Computed values

diamond cubic Si (space group Fd-3m), boron in an interstitial position, charge +1, C3v symmetry, local vibrational mode: the only one by HSE06 at r2SCAN's lattice -> vibrational wavenumber in the harmonic approximation using a cell with 64 sites and a single k point 748 1/cm
α-cristobalite SiO2(101) with 4.9 single silanols per nm², band of the bend of OH bonded to Si (mixed with the motion of the slab's own bonds; one mode per cell) at the reacting site before the step O-MoCl4* + H2O → O-MoCl3(OH)* + HCl (earlier: MoCl5 binds at O-H and loses Cl as HCl), 1.6 nm² cell by rev-vdW-DF2 (remark: such values missed their lab check in r2SCAN+rVV10) -> harmonic frequency 969 1/cm